Simulation summary

SiO$_2$(101) surface (α-cristobalite) bearing 4.9 OH/nm² as single silanols, reaction O-H* + SiH2I2 → O-SiH2I* + HI (first ligand exchange), periodic surface cell, 1.63 nm²
functional: HSE06-D3(BJ)//r2SCAN+rVV10
remark: r2SCAN+rVV10 missed its lab check on barriers
activation barrier from the adsorbed state: 0.70 eV
transition-state energy relative to the separated reactants: 0.03 eV
reverse activation energy from the adsorbed products: 0.80 eV
overall activation energy, largest rise from any state to a later one, with desorption included: 0.70 eV

Si(100)-(2×1):H with one H per dimer atom, reaction Si-H* + HfCp(NMe2)3 → Si-Hf(C5H5)(NMe2)2* + HNMe2 (HfCp(NMe2)3 = (cyclopentadienyl)tris(dimethylamido)hafnium), simulation cell cross-section 1.18 nm²
functional: optB88-vdW//r2SCAN+rVV10
remark: r2SCAN+rVV10 missed its lab check on barriers
E$_a$ from the adsorbed state: 0.65 eV
transition-state energy relative to the separated reactants: -0.22 eV

amorphous HfO$_2$ surface with an OH density of 6.7 nm⁻², reaction O-H* + MoO2Br2 → O-MoOBr2(OH)*, simulation cell cross-section 1.19 nm²
functional: optB88-vdW//r2SCAN+rVV10
remark: r2SCAN+rVV10 missed its lab check on barriers; one patch of a glass that a learned potential made
E$_a$ from the adsorbed state: 0.46 eV
transition-state energy relative to the separated reactants: -1.31 eV

bare Si(001)-2×1 surface, reaction SiH3CH3(g) → SiH2CH3* + H* (dissociative adsorption) at neighbouring atoms of two dimers in one row (bare Ge and bare Ge), periodic surface cell, 2.36 nm²
functional: r2SCAN+rVV10
remark: this method missed its lab check on barriers; a state with two lone dangling bonds may have a lower, spin-polarized form
activation barrier from the adsorbed state: 0.58 eV
transition-state energy relative to the separated reactants: 0.08 eV
reverse activation barrier E$_a$(rev): 1.73 eV
E$_a$,overall (largest energy increase from any state to a later one): 0.58 eV